{"formula": "diamond cubic Si", "sg": "Fd-3m", "case": "S on Si's site next to Te on Si's site, net spin 1 μB at charge +1 and 0 μB at charge 0", "xc": "hybrid DFT (HSE06)", "remark": "depends on the cell's size; such barriers missed their lab check, and real ones can be far lower", "Marcus electron-capture barrier, q = +1 [eV]": 0.10}
{"formula": "4H-SiC", "sg": "P63mc", "case": "N on C's site next to interstitial N, on the quasi-cubic site of C, net spin 1 μB at charge +1 and 0 μB at charge 0, in a metastable form at charge 0", "xc": "DD-r2SCAN", "remark": "it has rearranged away from the named sites; the carrier changes its orbital on the way; such barriers missed their lab check, and real ones can be far lower", "Marcus barrier height for hole trapping at the defect with charge 0 [eV]": 0.08}
{"formula": "Si2N2O", "sg": "Cmc21", "case": "Sb on Si's site, net spin 0 μB at charge +1 and 1 μB at charge 0", "xc": "HISS", "remark": "other motions may carry the capture; such barriers missed their lab check, and real ones can be far lower", "Marcus electron-capture barrier, q = +1 [eV]": 0.35}
{"formula": "anatase TiO2", "sg": "I41/amd", "case": "Zn on Ti's site, net spin 2 μB at charge +2 and 1 μB at charge +1", "xc": "hybrid DFT (HSE06)", "remark": "the same atoms are lower as another defect; the carrier changes its orbital on the way; such barriers missed their lab check, and real ones can be far lower", "Marcus electron-capture barrier, q = +2 [eV]": 0.86}
{"formula": "diamond (C)", "case": "C_i, overall spin moment 1 μB when the defect charge is +1, 0 μB when it is 0", "xc": "DD-r2SCAN", "remark": "a lower electronic state was found; the spin is unsure; may be a broken-symmetry spin state; other motions may carry the capture; such barriers missed their lab check, and real ones can be far lower", "Marcus barrier height for hole trapping at the defect with charge 0 [eV]": 0.86}
{"formula": "alpha-quartz SiO2", "sg": "P3221", "case": "Zr on Si's site next to interstitial O, net spin 2 μB at charge +2 and 1 μB at charge +1", "xc": "hybrid DFT (HSE06)", "remark": "it has rearranged away from the named sites; one vibration describes it poorly; from an extrapolated curve; such barriers missed their lab check, and real ones can be far lower", "Marcus barrier height for hole trapping at the defect with charge +1 [eV]": 0.17}
{"formula": "baddeleyite (ZrO2)", "case": "Tc_Zr, total magnetic moment 2 μB for q = -3 and 1 μB for q = -4, metastable configuration at q = -3", "xc": "DFT (r2SCAN)", "remark": "one charge is never the lowest (negative U); the carrier changes its orbital on the way; one vibration describes it poorly; the host also self-traps holes; from an extrapolated curve; such barriers missed their lab check, and real ones can be far lower", "Marcus barrier height for hole trapping at the defect with charge -4 [eV]": 0.99}
{"formula": "monoclinic HfO2", "sg": "#14", "case": "H_i-W_Hf pair, total magnetic moment 1 μB for q = +2 and 2 μB for q = +1, metastable configuration at q = +1", "xc": "DFT (r2SCAN)", "remark": "the spin is unsure; the pair isn't bound at some charges; the host also self-traps holes; such barriers missed their lab check, and real ones can be far lower", "Marcus barrier height for hole trapping at the defect with charge +1 [eV]": 0.80}
{"formula": "α-Al2O3", "sg": "R-3c", "case": "Na on Al's site, net spin 2 μB at charge 0 and 1 μB at charge -1", "xc": "DD-r2SCAN", "remark": "such barriers missed their lab check, and real ones can be far lower", "Marcus barrier height for hole trapping at the defect with charge -1 [eV]": 0.05}
{"formula": "sphalerite ZnTe", "case": "V_Te, overall spin moment 1 μB when the defect charge is +1, 0 μB when it is 0", "xc": "DD-r2SCAN", "remark": "one charge is never the lowest (negative U); one vibration describes it poorly; other motions may carry the capture; from an extrapolated curve; such barriers missed their lab check, and real ones can be far lower", "Marcus electron-capture barrier, q = +1 [eV]": 0.11}
{"formula": "bixbyite In2O3", "sg": "Ia-3", "case": "Mg on In's site next to a vacancy of O, on the In site with 6 O neighbours at a mean 2.19 Å, net spin 1 μB at charge +2 and 0 μB at charge +1, in a metastable form at charge +1", "xc": "DD-r2SCAN", "remark": "from an extrapolated curve; such barriers missed their lab check, and real ones can be far lower", "Marcus electron-capture barrier, q = +2 [eV]": 0.49}
{"formula": "A-La2O3", "case": "C_La, total magnetic moment 0 μB for q = -1 and 1 μB for q = -2, metastable configuration at q = -1", "xc": "DFT (r2SCAN)", "remark": "it has rearranged away from the named sites; one charge is never the lowest (negative U); the same atoms are lower as another defect; the host also self-traps holes; from an extrapolated curve; such barriers missed their lab check, and real ones can be far lower", "Marcus barrier height for hole trapping at the defect with charge -2 [eV]": 1.28}
{"formula": "zinc-blende GaSb", "sg": "F-43m", "case": "Sb on Ga's site, net spin 0 μB at charge +2 and 1 μB at charge +1", "xc": "HISS", "remark": "such barriers missed their lab check, and real ones can be far lower", "Marcus electron-capture barrier, q = +2 [eV]": 0.55, "classical hole capture barrier at charge +1 from the configuration coordinate diagram [eV]": 0.47, "Marcus barrier height for hole trapping at the defect with charge +1 [eV]": 0.45}
{"formula": "zinc blende BN", "case": "B_N, overall spin moment 2 μB when the defect charge is 0, 1 μB when it is -1", "xc": "DFT (r2SCAN)", "remark": "the spin is unsure; such barriers missed their lab check, and real ones can be far lower", "Marcus electron-capture barrier, q = 0 [eV]": 1.75, "Marcus barrier height for hole trapping at the defect with charge -1 [eV]": 0.57}
{"formula": "zinc blende SiGe", "case": "V_Si-P_Si pair, ordered compound, not a random alloy, M_tot(q = 0) = 1 μB, M_tot(q = -1) = 2 μB", "xc": "DD-r2SCAN", "remark": "the spin is unsure; the same atoms are lower as another defect; other motions may carry the capture; such barriers missed their lab check, and real ones can be far lower", "Marcus electron-capture barrier, q = 0 [eV]": 0.54}
{"formula": "β-Ga2O3", "sg": "C2/m", "case": "Re on Ga's site, on the Ga site with 6 O neighbours at a mean 2.00 Å, net spin 0 μB at charge +4 and 1 μB at charge +3, in a metastable form at charge +4", "xc": "hybrid DFT (HSE06)", "remark": "such barriers missed their lab check, and real ones can be far lower", "Marcus electron-capture barrier, q = +4 [eV]": 1.64}
{"formula": "zinc blende GaAs", "sg": "#216", "case": "V_As-O_As pair, total magnetic moment 1 μB for q = +1 and 0 μB for q = 0, metastable configuration at q = +1", "xc": "HISS", "remark": "one charge is never the lowest (negative U); other motions may carry the capture; one vibration describes it poorly; from an extrapolated curve; such barriers missed their lab check, and real ones can be far lower", "Marcus electron-capture barrier, q = +1 [eV]": 0.17}
{"formula": "wurtzite AlN", "sg": "P63mc", "case": "Mg on Al's site next to a vacancy of Al, net spin 2 μB at charge +2 and 1 μB at charge +1, in a metastable form at charge +1", "xc": "DD-r2SCAN", "remark": "the same atoms are lower as another defect; one charge is never the lowest (negative U); such barriers missed their lab check, and real ones can be far lower", "Marcus barrier height for hole trapping at the defect with charge +1 [eV]": 0.09}
{"formula": "wurtzite GaN", "sg": "#186", "case": "S_N-Li_Ga pair, overall spin moment 1 μB when the defect charge is 0, 0 μB when it is -1", "xc": "DFT (r2SCAN)", "remark": "from an extrapolated curve; such barriers missed their lab check, and real ones can be far lower", "Marcus electron-capture barrier, q = 0 [eV]": 1.72, "classical hole capture barrier at charge -1 from the configuration coordinate diagram [eV]": 0.00, "Marcus barrier height for hole trapping at the defect with charge -1 [eV]": 0.00}
{"formula": "β-Si3N4", "case": "V_N-Al_Si pair, 3-fold Si-coordinated N site, mean distance 1.73 Å, total magnetic moment 0 μB for q = +2 and 1 μB for q = +1", "xc": "DFT (r2SCAN)", "remark": "a lower electronic state was found; one charge is never the lowest (negative U); the carrier changes its orbital on the way; such barriers missed their lab check, and real ones can be far lower", "Marcus electron-capture barrier, q = +2 [eV]": 0.78, "classical hole capture barrier at charge +1 from the configuration coordinate diagram [eV]": 0.21, "Marcus barrier height for hole trapping at the defect with charge +1 [eV]": 0.20}
{"formula": "wurtzite ZnO", "sg": "P63mc", "case": "C on O's site, net spin 1 μB at charge +3 and 0 μB at charge +2, in a metastable form at charge +3", "xc": "hybrid DFT (HSE06)", "remark": "one charge is never the lowest (negative U); such barriers missed their lab check, and real ones can be far lower", "Marcus electron-capture barrier, q = +3 [eV]": 0.09, "classical hole capture barrier at charge +2 from the configuration coordinate diagram [eV]": 0.00, "Marcus barrier height for hole trapping at the defect with charge +2 [eV]": 0.00}
{"formula": "bixbyite Y2O3", "case": "Zn_Y, 6-fold O-coordinated Y site, mean distance 2.28 Å, total magnetic moment 0 μB for q = -1 and 1 μB for q = -2", "xc": "hybrid DFT (HSE06)", "remark": "it has rearranged away from the named sites; one charge is never the lowest (negative U); one vibration describes it poorly; the host also self-traps holes; from an extrapolated curve; such barriers missed their lab check, and real ones can be far lower", "Marcus barrier height for hole trapping at the defect with charge -2 [eV]": 2.21}
{"formula": "diamond-cubic Ge", "case": "P_Ge-P_Ge pair, overall spin moment 1 μB when the defect charge is +1, 0 μB when it is 0", "xc": "HISS", "remark": "the pair isn't bound at some charges; such barriers missed their lab check, and real ones can be far lower", "Marcus electron-capture barrier, q = +1 [eV]": 0.16, "classical hole capture barrier at charge 0 from the configuration coordinate diagram [eV]": 0.14, "Marcus barrier height for hole trapping at the defect with charge 0 [eV]": 0.09}
{"formula": "HfSiO4", "sg": "#141", "case": "F_O, overall spin moment 0 μB when the defect charge is +1, 1 μB when it is 0", "xc": "hybrid DFT (HSE06)", "remark": "one charge is never the lowest (negative U); the carrier changes its orbital on the way; one vibration describes it poorly; from an extrapolated curve; such barriers missed their lab check, and real ones can be far lower", "Marcus electron-capture barrier, q = +1 [eV]": 0.30, "Marcus barrier height for hole trapping at the defect with charge 0 [eV]": 0.98}
{"formula": "HfZrO4", "sg": "#7", "case": "Rh_Hf, total magnetic moment 0 μB for q = -3 and 1 μB for q = -4, metastable configuration at q = -3", "xc": "DFT (r2SCAN)", "remark": "it has rearranged away from the named sites; one charge is never the lowest (negative U); from an extrapolated curve; such barriers missed their lab check, and real ones can be far lower", "Marcus electron-capture barrier, q = -3 [eV]": 0.09}
{"formula": "3C-GaP", "case": "Hf_Ga, overall spin moment 0 μB when the defect charge is +1, 1 μB when it is 0", "xc": "hybrid DFT (HSE06)", "remark": "such barriers missed their lab check, and real ones can be far lower", "Marcus electron-capture barrier, q = +1 [eV]": 1.04}
{"formula": "zinc blende ZnSe", "sg": "#216", "case": "Pb_Zn, overall spin moment 0 μB when the defect charge is +2, 1 μB when it is +1", "xc": "DFT (r2SCAN)", "remark": "such barriers missed their lab check, and real ones can be far lower", "Marcus electron-capture barrier, q = +2 [eV]": 1.93, "classical hole capture barrier at charge +1 from the configuration coordinate diagram [eV]": 0.06, "Marcus barrier height for hole trapping at the defect with charge +1 [eV]": 0.06}
{"formula": "InGaZnO4", "sg": "#10", "case": "F_i-W_In pair, cation-ordered structure, In site coordinated by 6 O, average distance 2.19 Å, total magnetic moment 0 μB for q = +2 and 1 μB for q = +1, metastable configuration for q = +1", "xc": "DD-r2SCAN", "remark": "such barriers missed their lab check, and real ones can be far lower", "Marcus electron-capture barrier, q = +2 [eV]": 0.00, "classical hole capture barrier at charge +1 from the configuration coordinate diagram [eV]": 0.81, "Marcus barrier height for hole trapping at the defect with charge +1 [eV]": 0.59}
{"formula": "rutile SnO2", "sg": "#136", "case": "S_O, total magnetic moment 0 μB for q = +6 and 1 μB for q = +5, metastable configuration at q = +5", "xc": "hybrid DFT (HSE06)", "remark": "it has rearranged away from the named sites; one charge is never the lowest (negative U); the same atoms are lower as another defect; an unsure charge correction; one vibration describes it poorly; from an extrapolated curve; such barriers missed their lab check, and real ones can be far lower", "Marcus electron-capture barrier, q = +6 [eV]": 0.22, "Marcus barrier height for hole trapping at the defect with charge +5 [eV]": 0.05}
{"formula": "zinc blende InP", "case": "Pt_In, overall spin moment 3 μB when the defect charge is 0, 2 μB when it is -1", "xc": "DD-r2SCAN", "remark": "the spin is unsure; such barriers missed their lab check, and real ones can be far lower", "Marcus electron-capture barrier, q = 0 [eV]": 0.22, "Marcus barrier height for hole trapping at the defect with charge -1 [eV]": 0.58}
{"formula": "zinc-blende ZnS", "sg": "F-43m", "case": "P on S's site, net spin 1 μB at charge +2 and 0 μB at charge +1", "xc": "hybrid DFT (HSE06)", "remark": "one charge is never the lowest (negative U); from an extrapolated curve; such barriers missed their lab check, and real ones can be far lower", "Marcus barrier height for hole trapping at the defect with charge +1 [eV]": 0.14}